First-principles data

Q: What does revM06 give for ordered Hf0.5Zr0.5O2 (Cmmm)?
A: The calculated bandgap energy is 7.4 eV.

Q: What does GGA-PBEsol give for CdHgZnS3 (Pmm2) (remark: doubtful)?
A: The relative permittivity εr (electronic contribution, averaged over directions) is 7.781, the average lattice thermal conductivity at 300 K is 2.414 W m-1 K-1, the direction-averaged lattice contribution to the thermal conductivity at 300 K with every element isotopically pure is 2.460 W m-1 K-1 and the mean long-wavelength refractive index is 2.789.

Task: estimate the r²SCAN result for Sn2GeSi (P-4m2) (remark: doubtful: the gap is so narrow that the bands may be inverted).
Answer: electron band mass 0.02 m_0

Task: estimate the r²SCAN result for Rb3K3OTe2 (Fmm2).
Answer: E_f -1.2 eV atom⁻¹

Q: What does r²SCAN give for LaAg2Au2 (Immm)?
A: The volume is 22 Å³ per atom.

Q: What does PET-OMat-S (machine-learned potential) give for V5MoNi2 (P-4m2)?
A: The shear modulus (VRH average) is 92.57 GPa, the VRH Young's modulus is 240.0 GPa, the maximum zone-centre vibrational frequency of the computational cell is 348.4 cm-1, the energy of mixing ΔE_mix (reference states: V3Ni and Mo3Ni, both in space group Pm-3n) is -10.01 meV per atom, the Poisson's ratio (Voigt–Reuss–Hill average) is 0.296 and the polycrystalline longitudinal sound velocity is 6.540 km/s.

Q: What does M05-2X give for BAl3P3Sb (Amm2)?
A: The calculated bandgap energy is 3.4 eV.

Task: estimate the r²SCAN result for BaTiNiAs2 (I-4m2).
Answer: volume 22 Å³ per atom

Task: estimate the LDA result for K4SeSO6 (P3m1) (-3% equibiaxial strain in (0001), other strain components zero).
Answer: E(ε) − E(0) 11.22 meV per atom and mean in-plane stress σ∥ (positive = tensile) -3.856 GPa

Q: What does PET-OMat-S (machine-learned potential) give for SnGe2N4 (Imma) (under biaxial strain of +1.5% in the (010) plane)?
A: The E(ε) − E(0) is 7.005 meV per atom and the mean in-plane stress σ∥ (positive = tensile) is 6.431 GPa.

Task: estimate the HSE06 result for Cu3Sn4 (C2/m) (cell parameters taken from Au3Sn4).
Answer: calculated bandgap energy 0.0 eV

Task: estimate the DD-RSH-CAM result for Li2GaBS4 (I-4).
Answer: calculated Eg (direct) 4.688 eV

Task: estimate the PET-OMAD-S (machine-learned potential) result for TiRuCuSn (I-4m2).
Answer: wavenumber of the lowest-lying optical phonon at the Brillouin zone centre (negative if imaginary) 117.0 cm-1

Task: estimate the PET-OMat-S (machine-learned potential) result for HfRh (P2_1/m).
Answer: maximum zone-centre vibrational frequency of the computational cell 187.3 cm-1

Task: estimate the GGA-PBEsol result for ZnSc2O4 (Fd-3m).
Answer: wavenumber of the lowest-lying optical phonon at the Brillouin zone centre (negative if imaginary) 110.2 cm-1, relative permittivity εr (electronic contribution, averaged over directions) 4.554, average lattice thermal conductivity at 300 K 14.38 W m-1 K-1, direction-averaged lattice contribution to the thermal conductivity at 300 K with every element isotopically pure 14.52 W m-1 K-1, mean long-wavelength refractive index 2.134 and refractive index difference ne − no 0.000

Task: estimate the HSEsol result for Ni2CuGa (P4/mmm) ([110], [001] shear strain component = +6.75%).
Answer: wavenumber of the lowest-lying optical phonon at the Brillouin zone centre (negative if imaginary) 151.6 cm-1

Task: estimate the r²SCAN result for B4P3Sb (Amm2) (uniaxially strained by +1.5% along [001], zero transverse strain).
Answer: mean NN distance 2.001 angstrom, shortest Sb–neighbor distance in the first coordination shell 2.160 angstrom and longest Sb bond length in the first coordination shell 2.200 angstrom

Q: What does GGA-PBEsol give for Ta4Nb3 (I4/mmm) (remark: without LO-TO splitting)?
A: The ω_max(Γ) is 199 cm-1.

Q: What does GGA-PBEsol give for MoSi2-type Au2Al (under biaxial strain of +1% in the (110) plane)?
A: The wavenumber of the lowest-lying optical phonon at the Brillouin zone centre (negative if imaginary) is 80.75 cm-1.

Task: estimate the optB88-vdW+U result for Ni2GeO4 (nickel germanate) (Fd-3m).
Answer: volume 10 Å³ per atom

Q: What does vdW-DF2 give for KTlH2F4 (I422)?
A: The E_f is -2.2 eV atom⁻¹.

Task: estimate the GGA-PBEsol result for Y2NiSi (Amm2) (cell parameters taken from Y2IrSi).
Answer: wavenumber of the lowest-lying optical phonon at the Brillouin zone centre (negative if imaginary) 112.0 cm-1

Task: estimate the optB86b-vdW result for HfTa4 (C2/m).
Answer: volume 19 Å³ per atom

Task: estimate the DD-r2SCANH result for CaAgRhH6 (F-43m) (-0.75% uniaxial strain along [001]).
Answer: calculated bandgap energy 3.9 eV

Task: estimate the GGA-PBEsol result for Sr3S2Se (P-3m1).
Answer: electron band mass 0.39 m_0

Task: estimate the r²SCAN result for B2CS (I-42d).
Answer: mh* (harmonic average over directions) 0.326 m_0

Task: estimate the HSE12s+SOC result for Ba3SnS4 (Pmm2) (at 8 GPa).
Answer: volume 26 Å³ per atom

Q: What does RPA@r2SCAN give for MoSiC2 (R3m)?
A: The E_f is 0.3 eV atom⁻¹.

Q: What does PET-MAD-S 1.6+D3(BJ) (machine-learned potential) give for Ta3Nb3As3Sb2P (C2) (remark: without LO-TO splitting)?
A: The ω_max(Γ) is 353 cm-1.

Q: What does PBEsol+D3(BJ) give for wurtzite beryllia (P6_3mc) ([1-100], [11-20] shear strain component = +2.25%)?
A: The E(ε) − E(0) is 1.689 meV per atom and the τ_shear is 3.559 GPa.

Task: estimate the r²SCAN result for InAl5 (P4/mmm).
Answer: room-temperature resistivity 4 μΩ·cm

Task: estimate the vdW-DF-cx+U result for EuMn2Bi2 (P-3m1) (remark: not the ground state).
Answer: DOS within ~0.2 eV of EF 1.206 states/eV per atom, electron spin polarization in an energy window around EF -48.66 % and largest local magnetic moment (spin contribution) 6.787 μ_B